Within PBEsol, Ga2AlInO6 (R3) (P = 6 GPa) is found to have a hole effective mass m_h* harmonically averaged over directions of 1.633 mₑ.
SrPbTi2O6 (Cmcm) was studied in PBE, where its hole effective mass m_h* harmonically averaged over directions equals 0.560 mₑ.
Within vdW-DF, ScAl3O6 (Cm) is found to have a hole effective mass m_h* harmonically averaged over directions of 2.442 mₑ.
GaAl2P2As (Cm) was studied in PBE, where its hole effective mass m_h* harmonically averaged over directions equals 0.311 mₑ.
Within r²SCAN, SnSi5C6 (P3m1) (at 1.5 GPa) is found to have a hole effective mass m_h* harmonically averaged over directions of 0.604 mₑ.
Within PBE+D3(BJ), VBrCl (Cm) is found to have a hole effective mass m_h* harmonically averaged over directions of 2.514 mₑ and a largest atomic spin magnetic moment of 2.324 μ_B.
GeTi2O6 (C222) was studied in PBEsol (remark: doubtful), where its hole effective mass m_h* harmonically averaged over directions equals 2.286 mₑ.
MgZnSn2O6 (R3) (constrained to the CdZnSn2O6 lattice) was studied in PBEsol (remark: doubtful), where its hole effective mass m_h* harmonically averaged over directions equals 2.998 mₑ.
ScHO2 (Cmc21) was studied in r2SCAN+rVV10 (remark: doubtful), where its hole effective mass m_h* harmonically averaged over directions equals 1.083 mₑ.
Within PBE+D3(BJ), W4SSe7 (Pm) is found to have a hole effective mass m_h* harmonically averaged over directions of 0.810 mₑ.
tin disulfide (SnS2) (Fd-3m) was studied in PBEsol, where its hole effective mass m_h* harmonically averaged over directions equals 0.798 mₑ, its Hill shear modulus equals 27.13 GPa, its VRH Young's modulus equals 66.74 GPa, its c11 equals 66.30 GPa and its c12 equals 28.67 GPa.
Within vdW-DF-cx, SnAl2HfO6 (R3) is found to have a hole effective mass m_h* harmonically averaged over directions of 1.284 mₑ.